Computed values

Si–N bond cleavage in the silicon nitride cluster model Si(NH2)2F-NHSiH3 by F⁻ with NH4⁺ in aqueous solution, 3 more waters included explicitly, 1 mol dm⁻³ etchant with its components already associated, proceeds associatively by r2SCAN-D4/SMD//B3LYP-D4 (remark: this method missed its lab check) => Gibbs energy of the product complex relative to the separated reactants (25 °C) -70.4 kJ/mol
aqueous reaction in which the HO2⁻ anion oxidizes the germanium–silicon bond of the SiGe model cluster Ge(SiH3)2(OH)-SiH3, 3 additional explicit water molecules, 1 M etchant, stepwise oxidation by ωB97M-V/C-PCM//B3LYP-D4 (remark: this method missed its lab check) => Gibbs energy of the product complex relative to the separated reactants (25 °C) -449.1 kJ/mol
the aqueous cleavage of the Ti-O bond of Ti(OH)2F-OTi(OH)3 (a cluster model of TiO2) by HF2⁻, 3 further explicit waters, etchant at 1 mol/L, a path on which the metal first binds the new group by LC-ωPBE-D3(BJ)/SMD//B3LYP-D4 (remark: this method missed its lab check; includes the metal's uptake of water; the metal may hold too few waters; forms with a further bridge, which can be much lower, were left out) => Gibbs energy of the product complex relative to the separated reactants (25 °C) -41.8 kJ/mol
water attack facilitated by H3PO4(aq) on the SiN_x model cluster Si(NHSiH3)2(NH2)-NH2 with rupture of the Si–N bond, with 3 extra explicit water molecules and 1 M etchant, via an associative route by PBE0-D3(BJ)/SMD//B3LYP-D4 (remark: this method missed its lab check) => Gibbs energy of the product complex relative to the separated reactants (25 °C) -80.6 kJ/mol
Si–N bond cleavage in Si(OH)3-NHSi(CH3)3 (a cluster model of SiCN) by OH⁻ in aqueous solution, with 3 extra explicit water molecules and 1 M etchant, via an associative route by r2SCAN-D4/SMD//B3LYP-D4 (remark: this method missed its lab check) => Gibbs energy of the product complex relative to the separated reactants (25 °C) -47.9 kJ/mol
Si(NH2)3-NHSiH3 + NH4⁺/HF2⁻ reaction in water (Si–N cleavage, silicon nitride cluster model), 3 more waters included explicitly, 1 mol dm⁻³ etchant with its components already associated, proceeds associatively by PBE0-D3(BJ)/SMD//B3LYP-D4 (remark: this method missed its lab check) => Gibbs energy of the product complex relative to the separated reactants (25 °C) -57.1 kJ/mol
aqueous-phase reaction of F⁻/NH4⁺ with the low-k OSG model cluster SiF3–CH3 that breaks the Si–C bond, 3 more waters included explicitly, 1 mol dm⁻³ etchant with its components already associated, proceeds associatively by LC-ωPBE-D3(BJ)/SMD//B3LYP-D4 (remark: this method missed its lab check) => Gibbs energy of the product complex relative to the separated reactants (25 °C) -96.9 kJ/mol
HF-mediated Ge–O bond scission in the GeO2 model cluster Ge(OGeH3)(OH)2-OGeH3 in water, with 3 extra explicit water molecules and 1 M etchant, via an associative route by ωB97M-V/SMD//B3LYP-D4 (remark: this method missed its lab check) => Gibbs energy of the product complex relative to the separated reactants (25 °C) 14.0 kJ/mol
wet-etch reaction in which aqueous NH2O⁻ breaks the Si-Si bond of silicon modeled as a SiH2(SiH3)-SiH3 cluster, with 3 extra explicit water molecules and 1 M etchant, via an associative route by PBE0-D3(BJ)/SMD//B3LYP-D4 (remark: this method missed its lab check) => Gibbs energy of the product complex relative to the separated reactants (25 °C) -36.8 kJ/mol
aqueous cleavage of the Si-H bond of Si(BH3⁻)(SiH3)(OH)-H (a cluster model of silicon with boron) by OH⁻, with 3 extra explicit water molecules and 1 M etchant, via an associative route by LC-ωPBE-D3(BJ)/SMD//B3LYP-D4 (remark: this method missed its lab check; continuum solvation is poor at so high a charge) => Gibbs energy of the product complex relative to the separated reactants (25 °C) -54.9 kJ/mol
aqueous cleavage of the Si-Si bond of SiH3-SiH3 (a cluster model of silicon) by F⁻ with NH4⁺, 3 more waters included explicitly, 1 mol dm⁻³ etchant with its components already associated, proceeds associatively by LC-ωPBE-D3(BJ)/SMD//B3LYP-D4 (remark: this method missed its lab check) => Gibbs energy of the product complex relative to the separated reactants (25 °C) -27.1 kJ/mol
Si(OH)F-Si bond cleavage on model Si(100) (edge of a Si10 cage, H caps, etchant: HF2⁻, solvent: water), with 3 extra explicit water molecules and 1 M etchant, via an associative route by LC-ωPBE-D3(BJ)/SMD//B3LYP-D4 (remark: this method missed its lab check) => Gibbs energy of the product complex relative to the separated reactants (25 °C) -82.4 kJ/mol